Simulation summary

Crystal; Case; Theory; Remark; Result
uncoated rutile-phase SnO2(110); ordered monolayer of the amine C12H27N (R-NH2 → RNH2*, R = dodecyl); r2SCAN+rVV10 on rev-vdW-DF2 geometries; "not checked against measurements; sensitive to the slab's thickness; a small difference, which magnifies errors; at one density or more, not every molecule is bonded to the surface"; reaction energy per added molecule (on going from 3.11 to 4.66 per nm², negative if favourable) -1.3 eV
clean Pt(111); ordered monolayer of the sulfonic acid C12H26O3S (R-SO3H → RSO3* + ½ H2, R = dodecyl); r2SCAN+rVV10 on rev-vdW-DF2 geometries; "not checked against measurements; a small difference, which magnifies errors; at one density or more, includes a rearrangement of the surface"; "reaction energy per added molecule (on going from 3.75 to 4.28 per nm², negative if favourable) -1.9 eV; reaction energy per added molecule (on going from 4.28 to 5.00 per nm², negative if favourable) -1.4 eV"